| Crystal | Space group | Case | Method | Remark | Result |
|---|---|---|---|---|---|
| single Rh adatom on clean AlN(10-10) | - | not reacted with the substrate | PBEsol | the same calculation in r2SCAN+rVV10 missed its lab check | E_bind vs. free atom (> 0 if bound) 4.08 eV |
| diamond-cubic germanium | - | substitutional bromine atom, defect charge +1, concentration 1e20 cm⁻³, carrier-phonon scattering not included | PBEsol (partly with r2SCAN force constants) + T-matrix and Boltzmann transport | the same calculation in r2SCAN missed its lab check on dopants that give free carriers; rough, as its electronic state depends on the k-points; the host's gap nearly or wholly closes in this functional | lattice thermal conductivity at room temperature with defect scattering from the mass difference only 49.7 W/(m·K); κL (300 K, defect IFC perturbation only) 25.0 W/(m·K) |
| the gas-phase dissociative electron attachment e⁻ + Fe(C4H6)(CO)2 → Fe(CO)2⁻ + 1,3-C4H6 | - | ligand: butadiene | r2SCAN-D4//ωB97X-D3(BJ) | not checked against measurements; a ground state's spin is unsure | Eth (thermochemical, 0 K) 1.41 eV |
| F on O's site in a stack of monoclinic HfO2(010) between TiN(001) electrodes with 3.7 more O per nm² | - | within the monoclinic HfO2 layer, d = 10.0 Å from the electrode's outermost plane, interface 1, 3 Hf neighbours, 9.4×10¹³ cm^-2 | r2SCAN | one site in one model | q at EF of the electrode 1 e; number of electrons donated to the metal gate by the defect, Bader partitioning 0.58; Bader charge of the F atom -0.81 e; nearest-neighbor distance of the F atom, to Hf 2.16 Å |
| β-trisilicon tetranitride | P63/m, #176 | nitrogen-site carbon, neutral defect with 1 unpaired electron, 2c nitrogen position on the 3-fold axis | PBEsol | - | on-site spring constant k_min of carbon in the most compliant direction 6.5 eV/Å²; C self-force constant in the principal direction of intermediate stiffness 35.6 eV/Å²; maximum principal value of the onsite force-constant tensor Φii of the carbon atom 35.6 eV/Å² |
| the gas-phase reaction Zn(acac)2 + H2O → Zn(OH)(acac) + Hacac | - | acac: acetylacetonato | ωB97M-V//PBE0-D3(BJ) | not checked against measurements | molar enthalpy of reaction, Δ_rH_m, at 298 K 94.3 kJ/mol; ΔG (298 K, 1 bar) 77 kJ/mol; ΔG (500 K, 1 bar) 63 kJ/mol; ΔG (700 K, 1 bar) 50 kJ/mol |
| a free-standing (110) film of 4 cation layers cut from rutile (P42/mnm) TiO2 | - | 2×1 cell, with 2 × (O replaced by 2 F) on each face per 38 Å² cell | r2SCAN+rVV10 | not checked against measurements | out-of-plane distance between metal-ion layers 1 and 2, numbered from each free surface and averaged over the two 3.316 Å; out-of-plane distance between metal-ion layers 2 and 3, numbered from each free surface and averaged over the two 3.232 Å |
| the gas-phase dissociative ionization e⁻ + InMe(SiH3) → In(SiH3) + CH3⁺ + 2 e⁻ | - | - | ωB97M-V//ωB97X-D3(BJ) | not checked against measurements | Eth (thermochemical, 0 K) 11.02 eV |
| Ta(CH3)Cl* → Ta(CH3)* + Cl* on the N-terminated ε-TaN(10-11) surface | - | - | optB88-vdW//rev-vdW-DF2 | the same calculation in rev-vdW-DF2 missed its lab check | forward barrier Ea,fwd, referenced to the adsorbed reactant 0.59 eV |
| CH2C adsorbed on Ni(111) | - | - | optB88-vdW//rev-vdW-DF2 | the same calculation in rev-vdW-DF2 missed its lab check | formation energy (reference species: CH4(g), H2(g)) 2.04 eV |
| freestanding (110)-oriented film of rocksalt MgO (Fm-3m, 10 cation layers thick) | - | 2 by 2 cell, each surface having taken up 5 HF for every 50 Å² | r2SCAN+rVV10 | not checked against measurements; some molecules are loosely bound and turn easily; sensitive to the arrangement of H; the k-mesh can miss a band edge | electron affinity from the bulk CBM, averaged over both surfaces 2.15 eV |
| polar orthorhombic (Pca21) Hf0.5Zr0.5O2 with Mg on 3.12% of the cation sites and compensating vacancies on 1.56% of the O sites | - | (111) thin film under -1% epitaxial strain, equal biaxial, one Zr16Hf15MgO63 SQS supercell, single-domain, Cartesian 1 along the longest lattice vector of the polar cell, 3 along +P with fluorite as the zero of polarization | r2SCAN+rVV10 | not checked against measurements | piezoelectric strain coefficient d33,f of a clamped thin film, normal to the film plane -2.47 pm/V |
| ZrO2 (Pca2₁) doped with Ge at 6.25% of the cation sublattice | - | (111) layer under equibiaxial strain of -2%, one Zr30Ge2O64 special quasi-random cell, domain-wall-free switching with interchange of spacer and polar sublayers | HSE06 on r2SCAN+rVV10 geometries | - | theoretical E_gap (at the transition state) 5.6 eV |
| ordered Hf0.5Zr0.5O2 | P-1, #2 | zirconium-site gold, ordered alloy | DD-RSH-CAM | spin-orbit coupling matters here, and is left out; less sure for a partly filled d or f shell | E(+/−) - E_VBM 1.84 eV; E_CBM - E(+/−) 4.68 eV; E(−/2−) - E_VBM 3.80 eV; E_CBM - E(−/2−) 2.71 eV; E(2−/3−) - E_VBM 4.44 eV; E_CBM - E(2−/3−) 2.08 eV |
| amorphous oxide with a metal composition of In:Ga:Zn = 4:2:3 | - | Zn atom (neighbours O at 1.97, 1.98, 2.15 and 2.20 Å; nearest metal In at 3.06 Å; 2.03 Å from the defect) at an O vacancy (charge +1; the missing O was bonded to 3 In and 1 Zn; nearest metals Zn at 2.0 Å, In at 2.1 Å, In at 2.6 Å, In at 3.1 Å and Zn at 3.6 Å) | HSE06 on r2SCAN geometries | a learned potential made the glass; it may ionize in a larger cell; this form is never the stable one in HSE06 | s-projected atomic spin population (PAW sphere) 0.018 electrons; α minus β p-electron population in the atom's PAW sphere 0.011 electrons; d-orbital spin population in the atom's PAW sphere 0.002 electrons |
| tetragonal (P42/nmc) ZrO2 with Y on 12.5% of the cation sites and compensating vacancies on 3.12% of the O sites, with the dopants clustered on neighbouring sites | - | no applied stress or strain, modeled with a Zr28Y4O62 cell | r2SCAN+rVV10 | - | smallest of the three pseudocubic lattice parameters 5.118 Å; middle pseudocubic lattice parameter 5.120 Å; longest pseudocubic axis 5.170 Å |
| gas-phase dissociation GaHMeCl → GaMeCl + H | - | - | ωB97M-V//ωB97X-D3(BJ) | not checked against measurements | dissociation energy at 0 K 3.31 eV |
| lanthanum- and aluminum-doped Pca2_1 HfO2 with the two dopants on 3.12% and 3.12% of the cation sites respectively and 1.56% of the O sites vacant for charge compensation | - | zero stress, one Hf30LaAlO63 special quasirandom structure (SQS) | r2SCAN+rVV10 | - | mean static relative permittivity at constant strain 21.3; long-axis (a) static dielectric constant, strain-clamped 19.5; static dielectric constant along b at fixed strain 21.9; static relative permittivity εr along the polar c-axis at constant strain 22.5 |
| (Al, F) co-substituted perovskite BaTiO3 (1 Al on Ti sites and 1 F on O sites per 8 formula units) | - | minimum-energy arrangement among those tried, cell and ions relaxed to zero stress, Cm, pseudocubic directions a ≤ b ≤ c, single-domain state, fixed cell, 0 K | LDA | the same calculation in r2SCAN+rVV10 missed its lab check; a very soft mode makes the permittivity uncertain along one axis; functionals disagree over twofold along one direction; the cell is polar, so this may be a frozen ferroelectric's response | average total (electronic + ionic) dielectric constant 720; static dielectric tensor component εaa 1060; static dielectric constant along b 1060; static dielectric constant along c 38.7 |
| near-interface O vacancy in Al2O3/4H-SiC(0001) | - | 0.5 Å into the amorphous Al2O3 from interface 2, the C face, (000-1), of 4H-SiC against Al2O3, at a site bonded to 1 Al + 1 C | HSE06 | one site in one model; the carrier is trapped on other atoms nearby | M_tot (spin) for charge state -1 1 μB; smallest C-Al spacing across the vacancy for defect charge -1 2.23 Å; maximum on-site spin moment from Hirshfeld partitioning, on C, charge state -1 0.55 μB |
| phosphosilicate glass with one P to eight Si (modelled as Si32P4O74) | - | one NO molecule, at one cell's bottleneck, in a ring of 7 Si, 2 P and 9 O atoms, centred 1.5 Å from the nearest atom of the undisturbed glass, closest contact N to O 2.16 Å, at the transition state | r2SCAN+rVV10 | the glass is a bond-switching model; the search can miss sites where the gas takes an electron or reacts | net charge of the molecule from Bader analysis -0.11 e; retained fraction of the free molecule's spin moment, m/m_free 0.99; intramolecular bond length 1.179 Å; maximum host-atom displacement 0.91 Å; strain energy of the glass network 0.49 eV |
| clean m-WO3(001) | - | etch step HF(g) → F (on 1 W) + H (on 1 O) (HF splitting its H-F bond, starting over W and O), 1.08 nm² supercell | transition-state theory on RPBE//r2SCAN+rVV10 | not checked against measurements | lg(r/s⁻¹) per free surface site at 25 °C, starting from the gas at a pressure of 1 Torr -4.9; lg(r/s⁻¹) per free surface site at 250 °C, starting from the gas at a pressure of 1 Torr -1.9; lg(r/s⁻¹) per free surface site at 600 °C, starting from the gas at a pressure of 1 Torr -0.2 |
| gaseous Co(CO)3(NO) | - | name: tricarbonyl(nitrosyl)cobalt | B2GP-PLYP-D3(BJ)//ωB97X-D3(BJ) | not checked against measurements | AIE 7.83 eV; EA_ad 1.09 eV; anion vertical detachment energy 1.80 eV |
| BFBr2 → BFBr + Br (gas phase) | - | - | r2SCAN-D4//ωB97X-D3(BJ) | not checked against measurements | dissociation energy at 0 K 4.22 eV |